Calculated properties

Q: What does r²SCAN give for Sc2O(TeO3)2 (C2/c)?
A: The electron mass (at 4° from c) is 1.1 m_e, the electron mass (along b) is 2.8 m_e and the electron mass (at 4° from the normal to the bc plane) is 6.0 m_e.